Relaxed structures from a DFT study of Sc on Mo's site at the ⟨100⟩ edge dislocation in Mo (Im-3m)

They can include metastable forms and reference structures, such as a clean host or a free molecule. Learned potentials proposed many of the starting structures, and made any amorphous part.

The defect in the dipole's cell (Mo587Sc), relaxed in PBEsol with the first 382 atoms held:
588
Lattice="33.1361 0 0 0.0801 30.9729 2.2131 0 0 8.8525" pbc="T T T"
Mo 2.434 0.115 2.214
Mo 5.752 0.269 2.214
Mo 12.323 0.321 2.215
Mo 9.05 0.395 2.215
Mo 30.522 2.029 2.214
Mo 0.67 2.172 2.214
Mo 3.99 2.324 2.214
Mo 14.122 2.3 2.215
Mo 7.349 2.524 2.214
Mo 10.694 2.629 2.215
Mo 22.416 4.029 2.215
Mo 25.617 4.036 2.215
Mo 19.206 4.133 2.215
Mo 28.83 4.128 2.214
Mo 15.973 4.303 2.215
Mo 32.056 4.253 2.214
Mo 2.166 4.386 2.214
Mo 5.458 4.538 2.214
Mo 12.685 4.525 2.216
Mo 8.857 4.796 2.215
Mo 24.039 6.228 2.215
Mo 20.884 6.273 2.215
Mo 27.196 6.273 2.215
Mo 17.724 6.394 2.215
Mo 30.359 6.372 2.214
Mo 0.39 6.494 2.215
Mo 3.573 6.622 2.215
Mo 11.289 6.626 2.218
Mo 14.548 6.554 2.215
Mo 6.757 6.777 2.215
Mo 19.416 8.543 2.215
Mo 22.511 8.459 2.215
Mo 25.614 8.457 2.215
Mo 28.721 8.528 2.214
Mo 31.82 8.642 2.214
Mo 16.344 8.687 2.215
Mo 1.76 8.773 2.214
Mo 13.34 8.846 2.216
Mo 4.787 8.926 2.214
Mo 7.712 9.121 2.216
Mo 10.466 9.086 2.216
Mo 21.018 10.728 2.215
Mo 24.078 10.677 2.214
Mo 27.144 10.715 2.214
Mo 30.202 10.817 2.214
Mo 17.98 10.856 2.215
Mo 0.104 10.951 2.214
Mo 14.979 11.032 2.215
Mo 3.113 11.105 2.214
Mo 12.019 11.245 2.215
Mo 6.087 11.284 2.215
Mo 9.059 11.44 2.216
Mo 22.566 12.93 2.214
Mo 25.606 12.921 2.214
Mo 19.54 13.039 2.215
Mo 28.644 13.005 2.214
Mo 31.664 13.139 2.214
Mo 16.539 13.212 2.215
Mo 1.531 13.295 2.214
Mo 13.554 13.409 2.215
Mo 4.524 13.46 2.214
Mo 7.526 13.598 2.215
Mo 10.556 13.59 2.215
Mo 30.127 15.33 2.214
Mo 33.128 15.487 2.214
Mo 2.993 15.645 2.214
Mo 15.066 15.583 2.214
Mo 6.005 15.781 2.215
Mo 9.036 15.83 2.215
Mo 12.066 15.757 2.214
Mo 31.589 17.68 2.214
Mo 1.456 17.835 2.215
Mo 4.477 17.969 2.215
Mo 10.555 18.044 2.214
Mo 7.514 18.054 2.215
Mo 33.016 20.023 2.215
Mo 2.918 20.157 2.215
Mo 12.102 20.246 2.214
Mo 5.977 20.26 2.215
Mo 9.043 20.297 2.214
Mo 1.3 22.333 2.214
Mo 4.4 22.446 2.214
Mo 7.506 22.517 2.214
Mo 10.61 22.515 2.213
Mo 2.761 24.602 2.214
Mo 5.925 24.702 2.214
Mo 9.081 24.747 2.214
Mo 1.064 26.721 2.214
Mo 4.29 26.847 2.214
Mo 7.504 26.938 2.214
Mo 10.705 26.945 2.214
Mo 32.45 28.802 2.214
Mo 2.599 28.945 2.214
Mo 5.874 29.08 2.214
Mo 12.366 29.101 2.214
Mo 9.124 29.161 2.214
Mo 0.778 0.038 4.427
Mo 4.091 0.192 4.427
Mo 13.983 0.196 4.428
Mo 7.407 0.346 4.428
Mo 10.68 0.395 4.428
Mo 28.881 1.958 4.428
Mo 32.161 2.1 4.427
Mo 2.322 2.247 4.427
Mo 15.801 2.174 4.428
Mo 5.661 2.414 4.427
Mo 12.339 2.514 4.428
Mo 9 2.595 4.428
Mo 24.013 4.018 4.428
Mo 20.811 4.069 4.428
Mo 27.222 4.077 4.428
Mo 17.583 4.215 4.428
Mo 30.44 4.188 4.428
Mo 0.538 4.319 4.428
Mo 14.342 4.405 4.428
Mo 3.791 4.456 4.427
Mo 7.144 4.661 4.428
Mo 10.455 4.899 4.429
Mo 22.459 6.238 4.428
Mo 25.615 6.241 4.428
Mo 19.301 6.326 4.428
Mo 28.774 6.317 4.427
Mo 31.938 6.432 4.428
Mo 16.128 6.475 4.428
Mo 1.97 6.557 4.427
Mo 12.932 6.615 4.43
Mo 5.148 6.69 4.428
Mo 8.415 6.878 4.427
Mo 24.06 8.447 4.428
Mo 20.96 8.493 4.428
Mo 27.167 8.486 4.428
Mo 17.872 8.609 4.428
Mo 30.271 8.582 4.427
Mo 0.225 8.705 4.427
Mo 3.281 8.844 4.428
Mo 14.824 8.769 4.429
Mo 11.86 8.926 4.429
Mo 6.259 9.002 4.428
Mo 9.098 9.301 4.43
Mo 22.546 10.692 4.428
Mo 25.611 10.685 4.427
Mo 19.496 10.786 4.428
Mo 28.675 10.76 4.427
Mo 16.474 10.94 4.428
Mo 31.725 10.88 4.427
Mo 1.613 11.026 4.427
Mo 13.495 11.123 4.428
Mo 4.602 11.191 4.428
Mo 7.555 11.398 4.428
Mo 10.557 11.389 4.429
Mo 24.086 12.912 4.427
Mo 21.05 12.973 4.428
Mo 27.127 12.953 4.427
Mo 18.036 13.118 4.428
Mo 30.156 13.068 4.427
Mo 0.031 13.216 4.427
Mo 15.046 13.31 4.428
Mo 3.028 13.378 4.427
Mo 6.022 13.54 4.428
Mo 12.062 13.508 4.428
Mo 9.043 13.622 4.428
Mo 31.628 15.407 4.428
Mo 1.492 15.567 4.427
Mo 4.498 15.715 4.428
Mo 13.567 15.676 4.427
Mo 7.518 15.821 4.428
Mo 10.553 15.811 4.428
Mo 33.089 17.759 4.428
Mo 2.965 17.906 4.428
Mo 5.994 18.022 4.428
Mo 12.071 18.002 4.427
Mo 9.035 18.062 4.428
Mo 1.396 20.094 4.428
Mo 4.446 20.214 4.428
Mo 7.51 20.289 4.427
Mo 10.575 20.283 4.427
Mo 2.85 22.392 4.428
Mo 5.954 22.488 4.427
Mo 9.06 22.527 4.427
Mo 1.182 24.542 4.427
Mo 4.346 24.657 4.427
Mo 7.506 24.734 4.427
Mo 10.661 24.736 4.427
Mo 2.68 26.786 4.427
Mo 5.898 26.898 4.427
Mo 9.107 26.956 4.427
Mo 0.96 28.874 4.427
Mo 4.24 29.016 4.427
Mo 7.503 29.132 4.427
Mo 10.745 29.151 4.428
Mo 32.342 30.936 4.427
Mo 2.434 0.115 6.641
Mo 5.753 0.269 6.64
Mo 12.323 0.321 6.641
Mo 9.05 0.395 6.641
Mo 30.522 2.029 6.641
Mo 0.67 2.172 6.641
Mo 3.99 2.324 6.64
Mo 14.122 2.3 6.641
Mo 7.349 2.524 6.641
Mo 10.694 2.629 6.641
Mo 22.416 4.029 6.641
Mo 25.617 4.036 6.641
Mo 19.206 4.133 6.641
Mo 28.83 4.128 6.641
Mo 15.973 4.303 6.641
Mo 32.056 4.253 6.641
Mo 2.166 4.386 6.641
Mo 5.458 4.538 6.64
Mo 12.685 4.525 6.642
Mo 8.857 4.797 6.641
Mo 24.039 6.228 6.641
Mo 20.884 6.273 6.641
Mo 27.196 6.273 6.641
Mo 17.724 6.394 6.641
Mo 30.359 6.372 6.64
Mo 0.39 6.494 6.641
Mo 3.573 6.622 6.641
Mo 11.289 6.626 6.643
Mo 14.548 6.554 6.642
Mo 6.757 6.777 6.641
Mo 19.416 8.543 6.641
Mo 22.511 8.459 6.641
Mo 25.614 8.457 6.641
Mo 28.721 8.528 6.641
Mo 31.82 8.642 6.64
Mo 16.344 8.687 6.642
Mo 1.76 8.773 6.64
Mo 13.34 8.846 6.643
Mo 4.787 8.926 6.641
Mo 7.712 9.121 6.642
Mo 10.466 9.086 6.643
Mo 21.018 10.728 6.641
Mo 24.078 10.677 6.641
Mo 27.144 10.715 6.64
Mo 30.202 10.817 6.64
Mo 17.98 10.856 6.641
Mo 0.104 10.951 6.64
Mo 14.979 11.032 6.641
Mo 3.113 11.105 6.64
Mo 12.019 11.245 6.641
Mo 6.087 11.284 6.641
Mo 9.059 11.44 6.642
Mo 22.566 12.93 6.641
Mo 25.606 12.921 6.64
Mo 19.54 13.039 6.641
Mo 28.644 13.005 6.64
Mo 31.664 13.139 6.64
Mo 16.539 13.212 6.641
Mo 1.531 13.295 6.64
Mo 13.554 13.409 6.641
Mo 4.524 13.46 6.64
Mo 7.526 13.598 6.641
Mo 10.556 13.59 6.641
Mo 30.127 15.33 6.64
Mo 33.128 15.487 6.64
Mo 2.993 15.645 6.641
Mo 15.066 15.583 6.64
Mo 6.005 15.781 6.641
Mo 9.036 15.83 6.641
Mo 12.066 15.757 6.641
Mo 31.589 17.68 6.641
Mo 1.456 17.835 6.641
Mo 4.477 17.969 6.641
Mo 10.555 18.044 6.64
Mo 7.514 18.054 6.641
Mo 33.016 20.023 6.641
Mo 2.918 20.157 6.641
Mo 12.102 20.246 6.64
Mo 5.977 20.26 6.641
Mo 9.043 20.297 6.64
Mo 1.3 22.333 6.641
Mo 4.4 22.446 6.641
Mo 7.506 22.517 6.64
Mo 10.61 22.515 6.64
Mo 2.761 24.602 6.641
Mo 5.925 24.702 6.64
Mo 9.081 24.747 6.64
Mo 1.064 26.721 6.64
Mo 4.29 26.847 6.64
Mo 7.504 26.938 6.64
Mo 10.705 26.945 6.64
Mo 32.45 28.802 6.641
Mo 2.599 28.945 6.64
Mo 5.874 29.08 6.64
Mo 12.366 29.101 6.641
Mo 9.124 29.161 6.64
Mo 0.778 0.038 8.854
Mo 4.091 0.192 8.854
Mo 13.983 0.196 8.854
Mo 7.407 0.346 8.854
Mo 10.68 0.395 8.855
Mo 28.881 1.958 8.855
Mo 32.161 2.1 8.854
Mo 2.322 2.247 8.854
Mo 15.801 2.174 8.855
Mo 5.661 2.414 8.854
Mo 12.339 2.514 8.855
Mo 9 2.595 8.855
Mo 24.013 4.018 8.855
Mo 20.811 4.069 8.854
Mo 27.222 4.077 8.854
Mo 17.583 4.215 8.854
Mo 30.44 4.188 8.854
Mo 0.538 4.319 8.854
Mo 14.341 4.405 8.855
Mo 3.791 4.456 8.854
Mo 7.144 4.661 8.855
Mo 10.456 4.897 8.856
Mo 22.459 6.238 8.855
Mo 25.615 6.241 8.855
Mo 19.301 6.326 8.855
Mo 28.774 6.317 8.854
Mo 31.938 6.432 8.855
Mo 16.128 6.475 8.855
Mo 1.97 6.557 8.854
Mo 12.932 6.615 8.857
Mo 5.148 6.69 8.855
Mo 8.415 6.878 8.854
Mo 24.06 8.447 8.855
Mo 20.96 8.493 8.855
Mo 27.167 8.486 8.854
Mo 17.872 8.609 8.855
Mo 30.271 8.582 8.854
Mo 0.225 8.705 8.854
Mo 3.281 8.844 8.854
Mo 14.824 8.769 8.856
Mo 11.86 8.926 8.856
Mo 6.259 9.002 8.855
Mo 9.098 9.301 8.856
Mo 22.546 10.692 8.854
Mo 25.611 10.685 8.854
Mo 19.496 10.786 8.855
Mo 28.675 10.76 8.854
Mo 16.474 10.94 8.855
Mo 31.725 10.88 8.854
Mo 1.613 11.026 8.854
Mo 13.495 11.123 8.855
Mo 4.602 11.192 8.854
Mo 7.555 11.398 8.854
Mo 10.557 11.389 8.855
Mo 24.086 12.912 8.854
Mo 21.05 12.973 8.854
Mo 27.127 12.953 8.854
Mo 18.036 13.118 8.855
Mo 30.156 13.068 8.854
Mo 0.031 13.216 8.854
Mo 15.046 13.31 8.855
Mo 3.028 13.378 8.854
Mo 6.022 13.54 8.855
Mo 12.062 13.508 8.855
Mo 9.043 13.622 8.855
Mo 31.628 15.407 8.854
Mo 1.492 15.567 8.854
Mo 4.498 15.715 8.855
Mo 13.567 15.676 8.854
Mo 7.518 15.821 8.855
Mo 10.553 15.811 8.854
Mo 33.089 17.759 8.855
Mo 2.965 17.906 8.854
Mo 5.994 18.022 8.855
Mo 12.071 18.002 8.854
Mo 9.035 18.062 8.854
Mo 1.396 20.094 8.855
Mo 4.446 20.214 8.854
Mo 7.51 20.289 8.854
Mo 10.575 20.283 8.854
Mo 2.85 22.392 8.854
Mo 5.954 22.488 8.854
Mo 9.06 22.527 8.854
Mo 1.182 24.542 8.854
Mo 4.346 24.657 8.854
Mo 7.506 24.734 8.854
Mo 10.661 24.736 8.853
Mo 2.68 26.786 8.854
Mo 5.898 26.898 8.854
Mo 9.107 26.956 8.854
Mo 0.96 28.874 8.854
Mo 4.24 29.016 8.854
Mo 7.503 29.132 8.854
Mo 10.745 29.151 8.854
Mo 32.342 30.936 8.854
Mo 15.682 0.056 2.214
Mo 24.003 1.825 2.213
Mo 20.75 1.891 2.213
Mo 27.251 1.898 2.217
Mo 17.466 2.064 2.215
Mo 24.091 15.137 2.214
Mo 21.056 15.198 2.214
Mo 27.117 15.202 2.214
Mo 18.051 15.377 2.215
Mo 22.569 17.353 2.214
Mo 25.599 17.378 2.214
Mo 19.549 17.518 2.214
Mo 28.596 17.524 2.215
Mo 16.572 17.755 2.214
Mo 13.577 17.935 2.214
Mo 24.073 19.513 2.213
Mo 21.058 19.598 2.213
Mo 27.017 19.72 2.214
Mo 18.133 19.934 2.213
Mo 29.998 19.875 2.214
Mo 15.136 20.118 2.214
Mo 22.567 21.534 2.212
Mo 25.345 21.933 2.213
Mo 19.783 22.105 2.213
Mo 28.307 22.061 2.214
Mo 31.35 22.203 2.215
Mo 16.774 22.281 2.213
Mo 13.707 22.436 2.213
Sc 22.447 24.102 2.216
Mo 26.319 24.249 2.214
Mo 18.618 24.412 2.213
Mo 29.537 24.358 2.214
Mo 32.725 24.479 2.214
Mo 15.422 24.582 2.214
Mo 12.246 24.705 2.214
Mo 24.261 26.285 2.215
Mo 20.589 26.389 2.214
Mo 27.676 26.451 2.215
Mo 30.954 26.589 2.214
Mo 17.199 26.661 2.214
Mo 13.934 26.841 2.214
Mo 22.421 28.429 2.214
Mo 25.75 28.458 2.215
Mo 19.067 28.641 2.214
Mo 29.134 28.655 2.214
Mo 15.679 28.903 2.215
Mo 24.071 30.593 2.214
Mo 20.793 30.685 2.214
Mo 27.374 30.712 2.215
Mo 17.448 30.907 2.214
Mo 30.689 30.861 2.214
Mo 22.379 1.841 4.428
Mo 25.622 1.844 4.428
Mo 19.11 1.966 4.428
Mo 22.573 15.155 4.428
Mo 25.609 15.154 4.429
Mo 19.55 15.279 4.43
Mo 28.625 15.264 4.426
Mo 16.556 15.481 4.428
Mo 24.086 17.347 4.43
Mo 21.055 17.427 4.431
Mo 27.097 17.45 4.428
Mo 18.064 17.646 4.428
Mo 30.09 17.603 4.428
Mo 15.079 17.855 4.427
Mo 25.546 19.616 4.424
Mo 19.61 19.805 4.433
Mo 28.507 19.794 4.429
Mo 16.637 20.028 4.427
Mo 31.502 19.951 4.427
Mo 13.621 20.191 4.426
Mo 23.975 21.768 4.405
Mo 21.213 21.968 4.438
Mo 26.833 21.995 4.419
Mo 29.824 22.135 4.425
Mo 18.283 22.191 4.423
Mo 32.89 22.269 4.427
Mo 15.246 22.368 4.426
Mo 12.162 22.485 4.427
Mo 20.189 24.308 4.443
Mo 27.97 24.295 4.423
Mo 31.149 24.417 4.427
Mo 17.007 24.5 4.421
Mo 13.826 24.653 4.427
Mo 22.369 26.248 4.416
Mo 26.008 26.357 4.445
Mo 18.867 26.546 4.428
Mo 29.334 26.525 4.427
Mo 32.583 26.654 4.427
Mo 15.564 26.758 4.426
Mo 12.319 26.907 4.427
Mo 20.747 28.525 4.429
Mo 27.462 28.573 4.428
Mo 30.803 28.731 4.428
Mo 17.356 28.786 4.427
Mo 14.015 29.01 4.427
Mo 22.437 30.625 4.427
Mo 25.714 30.628 4.428
Mo 19.131 30.787 4.422
Mo 29.029 30.784 4.429
Mo 22.566 19.534 4.454
Mo 24.732 24.194 4.526
Mo 24.081 28.393 4.455
Mo 15.682 0.056 6.641
Mo 24.003 1.825 6.643
Mo 20.751 1.89 6.642
Mo 27.251 1.897 6.639
Mo 17.466 2.064 6.64
Mo 24.091 15.141 6.64
Mo 21.057 15.204 6.64
Mo 27.117 15.202 6.64
Mo 18.051 15.381 6.641
Mo 22.57 17.36 6.64
Mo 25.596 17.39 6.64
Mo 19.558 17.536 6.64
Mo 28.595 17.523 6.641
Mo 16.573 17.754 6.64
Mo 13.577 17.936 6.64
Mo 24.068 19.548 6.64
Mo 21.083 19.67 6.64
Mo 27.027 19.711 6.64
Mo 18.124 19.925 6.64
Mo 30.001 19.876 6.641
Mo 15.134 20.119 6.64
Mo 22.633 21.786 6.639
Mo 25.384 21.889 6.64
Mo 19.768 22.081 6.639
Mo 28.32 22.06 6.64
Mo 31.353 22.202 6.641
Mo 16.774 22.287 6.64
Mo 13.708 22.436 6.64
Mo 21.856 24.203 6.638
Mo 26.37 24.231 6.64
Mo 18.61 24.405 6.64
Mo 29.553 24.351 6.64
Mo 32.73 24.479 6.64
Mo 15.423 24.583 6.64
Mo 12.246 24.705 6.64
Mo 23.942 26.121 6.641
Mo 20.568 26.42 6.639
Mo 27.693 26.453 6.641
Mo 30.96 26.588 6.641
Mo 17.202 26.659 6.64
Mo 13.934 26.843 6.64
Mo 22.401 28.436 6.641
Mo 25.733 28.436 6.64
Mo 19.041 28.665 6.64
Mo 29.143 28.658 6.641
Mo 15.674 28.902 6.641
Mo 24.074 30.606 6.641
Mo 20.786 30.695 6.64
Mo 27.365 30.703 6.641
Mo 17.445 30.907 6.64
Mo 30.687 30.862 6.641
Mo 21.055 17.427 8.848
Mo 22.566 19.534 8.824
Mo 19.61 19.805 8.848
Mo 21.213 21.969 8.84
Mo 24.732 24.194 8.756
Mo 20.19 24.308 8.834
Mo 26.007 26.358 8.835
Mo 24.081 28.393 8.826
Mo 22.378 1.84 8.854
Mo 25.623 1.846 8.854
Mo 19.111 1.969 8.853
Mo 22.573 15.155 8.853
Mo 25.609 15.154 8.851
Mo 19.55 15.279 8.852
Mo 28.624 15.264 8.854
Mo 16.556 15.481 8.854
Mo 24.086 17.347 8.851
Mo 27.097 17.45 8.852
Mo 18.064 17.646 8.852
Mo 30.09 17.603 8.854
Mo 15.079 17.855 8.853
Mo 25.546 19.616 8.856
Mo 28.507 19.794 8.852
Mo 16.637 20.028 8.853
Mo 31.502 19.951 8.855
Mo 13.621 20.191 8.854
Mo 23.975 21.767 8.873
Mo 26.833 21.995 8.861
Mo 29.824 22.135 8.856
Mo 18.283 22.191 8.855
Mo 32.89 22.269 8.854
Mo 15.246 22.368 8.854
Mo 12.162 22.485 8.853
Mo 27.97 24.295 8.858
Mo 31.149 24.417 8.855
Mo 17.008 24.5 8.859
Mo 13.827 24.653 8.852
Mo 22.371 26.247 8.864
Mo 18.867 26.546 8.852
Mo 29.333 26.525 8.854
Mo 32.583 26.654 8.854
Mo 15.564 26.758 8.855
Mo 12.319 26.906 8.854
Mo 20.747 28.525 8.851
Mo 27.462 28.572 8.854
Mo 30.803 28.731 8.854
Mo 17.356 28.786 8.854
Mo 14.015 29.01 8.855
Mo 22.437 30.626 8.854
Mo 25.714 30.628 8.853
Mo 19.131 30.786 8.859
Mo 29.029 30.785 8.853
